Calculated properties

- rhombohedral MgPdSrZn (R3m): r²SCAN+SOC electronic density of states near the Fermi level (within about 0.4 eV) 0.473 states/eV per atom
- tetragonal Ga₃HfRh₄ (P4/mmm): r2SCAN electronic density of states near the Fermi level (within about 0.4 eV) 0.341 states/eV per atom
- tetragonal Ag₁₂Au₃Cu (P4/mmm), substitutional Pd on the Ag site (Pd_{Ag}) (site 1 of 5), on 1 of 24 sublattice sites: r2SCAN electronic density of states near the Fermi level (within about 0.4 eV) 0.294 states/eV per atom
- Sr2NiTaO6 (I4/m), neutral Ta-on-Sr antisite, 40-atom cell: PBEsol electronic density of states near the Fermi level (within about 0.4 eV) 0.241 states/eV per atom, spin polarization near EF 23.37 %, net spin magnetization integrated over the cell 7 Bohr magnetons, largest local magnetic moment (spin contribution) 1.355 Bohr magnetons
- trigonal Au₆CaGa₂ (P3̄1m): PBEsol electronic density of states near the Fermi level (within about 0.4 eV) 0.328 states/eV per atom
- tetragonal CuNiTi₄ (P4/mmm), substitutional Zn on the Ni site (Zn_{Ni}), on 1 of 4 sublattice sites: LDA electronic density of states near the Fermi level (within about 0.4 eV) 0.820 states/eV per atom
- AlB2-type ytterbium diboride, substitutional O on the B site (O_{B}), on 1 of 36 sublattice sites: PBEsol electronic density of states near the Fermi level (within about 0.4 eV) 2.937 states/eV per atom
- tetragonal Ga₂MgSrZn (I4̄m2): MS2 electronic density of states near the Fermi level (within about 0.4 eV) 0.407 states/eV per atom
- rhombohedral BiO₆Ru₃ (R3), substitutional Pb on the Ru site (Pb_{Ru}) (site 2 of 3), on 1 of 9 sublattice sites: vdW-DF2 electronic density of states near the Fermi level (within about 0.4 eV) 0.604 states/eV per atom
- O3-sodium titanium disulfide (R3̄m), neutral H interstitial (Hᵢ), 28-atom host supercell: HSE06 electronic density of states near the Fermi level (within about 0.4 eV) 0.312 states/eV per atom
- Y6PAs5 (C2/m), Zr substituting for Y (site 1 of 2), 1 in 18: BLYP (remark: doubtful) electronic density of states near the Fermi level (within about 0.4 eV) 0.146 states/eV per atom
- tetragonal Au₃Hf₂Pd (P4mm), substitutional Zr on the Hf site (Zr_{Hf}) (next to 9 Au and 1 Pd), on 1 of 8 sublattice sites: PBEsol electronic density of states near the Fermi level (within about 0.4 eV) 0.332 states/eV per atom
- rhombohedral CoPdRh₂Sc₄ (R3̄m), neutral B interstitial (Bᵢ), 32-atom host supercell: r2SCAN (remark: doubtful: a missing or small moment may come from starting with too little spin, or none) electronic density of states near the Fermi level (within about 0.4 eV) 0.577 states/eV per atom
- Pt2Te3 (R-3m), Pd substituting for Pt (next to 6 Te), 1 in 16: r2SCAN electronic density of states near the Fermi level (within about 0.4 eV) 0.326 states/eV per atom
- orthorhombic CuK₂N₆O₁₂Pb (Fmmm), neutral Pb-on-K antisite (Pb_{K}), 44-atom host supercell: PBEsol electronic density of states near the Fermi level (within about 0.4 eV) 0.161 states/eV per atom, spin polarization near EF -21.61 %, largest local magnetic moment (spin contribution) 0.439 Bohr magnetons
- monoclinic C₃Hf₃N₂Zr₂ (Cm), substitutional H on the C site (H_{C}) (site 1 of 3), on 1 of 9 sublattice sites: r²SCAN+SOC electronic density of states near the Fermi level (within about 0.4 eV) 0.215 states/eV per atom